First-principles data

According to HSE, a neutral Ge-site vacancy (V_Ge) (9-fold site) in hexagonal Rh6ZrGe4 (P-6m2, no. 187) (33-atom supercell, elemental reference states) (remark: doubtful: it includes the strain energy of another functional's geometry) has a defect formation enthalpy ΔH_f of 4.01 eV.
According to HSE12s, monoclinic VNbZrGe6 (P2, no. 3) has a calculated energy gap of 0.00 eV.
According to DFT-LDA, trigonal AlCoFe (P3m1, no. 156) has a density of states N(E) averaged over approximately E_F ± 0.4 eV of 0.818 states/eV per atom, a near-E_F spin polarization of -9.38 % and a maximum site-projected spin moment of 2.495 μ_B.
At the HSE level, hexagonal CuY3Mg3Si2 (10-10) (P-62m, no. 189) (d_slab = 6.2 Å) shows an electron work function of 3.06 eV.